DFT results

When phosphorus(III) chloride (PCl3) (space group P63, no. 173) (at p = 1 GPa) is calculated with PBEsol+D3(BJ), the calculated band gap is 3.10 eV.
We ran GW (G0W0 from HSE06) on AgSiAs (space group R3m, no. 160) and found that its calculated band gap is 1.38 eV.
We ran DFT (LDA) on Al3B2As5 (space group R3m, no. 160) (constrained to the Ga3B2As5 lattice) and found that its calculated band gap is 0.55 eV.
We ran hybrid DFT (HSE06) on A15 V3Ge (space group Pm-3n) (+2.4% uniaxial strain along [110]) and found that its calculated band gap is 0.00 eV. When unstrained V3Ge (A15, Pm-3n) is measured, the band gap is 0 eV (a metal, no gap).
When LaAlTe2 (lanthanum aluminum telluride) (space group Pm, no. 6) (-1.2% strain applied along the [001] axis) is calculated with SCAN0, the calculated band gap is 1.45 eV.
We ran r2SCAN+D3(BJ)-ATM on ZrTa3O6 (zirconium tantalum oxide) (space group R-3, no. 148) and found that its calculated band gap is 1.30 eV.
When the Ca-Pd-Au compound Ca2Pd3Au (space group R-3m, no. 166) is calculated with rMS-RPBEl, the calculated band gap is 0.00 eV.
We ran HSE12s on In5AlN3P3 (space group P3m1, no. 156) (+3.6% shear deformation between [0001] and [1-100]) and found that its calculated band gap is 0.00 eV.